crystal & symmetry & case & method & remark & M_tot per cell [μB] & largest on-site spin moment [μB] \\
\hline
Na₃Sb & No. 63 & neutral Sbᵢ defect, under -1.2% of biaxial strain in the (11-20) plane, 32-atom cell & GGA-PBE & doubtful & 0.250 & 0.127 \\
Al₂MgO₄ & No. 141 & Sb_Mg defect, 1 in 4 & GGA-PBE & - & 0.999 & 0.254 \\